DFT results

crystal  case  method  shortest distance from the molecule's O to the surface's Mo [Å]  shortest distance from the molecule's Mo to the surface's Mo [Å]  height of the precursor's Mo above the undisturbed layer's top heavy atom [Å]  net Bader charge of the adsorbed molecule [e]
bare Mo(110)  MoO2Cl2 adsorbed on a full inhibitor layer of benzoic acid (bound by PhCOOH → C7H5O2* + ½ H2; 2.0 per nm²), 1.54 nm² cell  r2SCAN+rVV10  2.02  2.59  -0.2  -2.00